With r2SCAN, we obtain for TiRuCN [R3m] a ΔHf of -0.56 eV per atom.